Task: estimate the PBEsol+U result for K2Li3AgV2O8 (P-4, no. 81).
Answer: average electron effective mass 1.44 mₑ